{"compound": "(-111)-oriented monoclinic HfO2 after surface hydroxylation (2.3 × 10¹⁴ terminal and 2.3 × 10¹⁴ bridging OH groups/cm²)", "system": "surface Hf atom (bonded to 6 O, and to Br of the adsorbate; 1.7 Å below the adsorbate-free surface's top heavy atom; one of 2 alike) beside the adsorbed product of the step O-H* + HfBr4 → O-HfBr3* + HBr, coverage 0.76 per nm²", "method": "PBEsol ΔSCF on r²SCAN+rVV10 geometries", "remark": "its lab check passed, but had no case like this; the product may have lower forms; less sure for a transition metal in a compound", "ΔEB(Hf 4f7/2) relative to the substrate line [eV]": 0.08}